According to BLYP, SrHgF4 [P4/mmm] (remark: doubtful: the cell is unstable against strain in DFT) has a polycrystalline shear modulus in the Voigt-Reuss-Hill approximation of 13.69 GPa, a Hill-averaged Young's modulus of 39.02 GPa, an elastic stiffness constant C11 of 122.9 GPa, an elastic stiffness constant C12 of 74.18 GPa, an elastic stiffness constant C13 of 62.09 GPa and an elastic stiffness constant C33 of 142.9 GPa.

At the MACE-MPA-0 (machine-learned potential) level, MoAu6Zn [P4/mmm] shows a polycrystalline shear modulus in the Voigt-Reuss-Hill approximation of 23.98 GPa, a Hill-averaged Young's modulus of 67.79 GPa, an elastic stiffness constant C11 of 151.9 GPa, an elastic stiffness constant C12 of 119.0 GPa, an elastic stiffness constant C13 of 121.5 GPa and an elastic stiffness constant C33 of 146.3 GPa.